Simulation summary

We ran RPBE//r2SCAN+rVV10 on the reaction Co* + TaCl5(g) → [1 Ta in Co's place, with 3 Cl adsorbed]* + CoCl2(g) at a top Co atom (originally bonded to 5 O) on pristine CoO(100) surface (1.42 nm² cell) (remark: not checked against measurements; a structure isn't fully relaxed) and found that its ΔE of the conversion reaction is -2.07 eV.